First-principles data

| Crystal | Symmetry | Theory | Calculated bandgap energy [eV] |
|---|---|---|---|
| Zn₂Zr₃Sc₂ | R3m | HSE06 | 0.00 |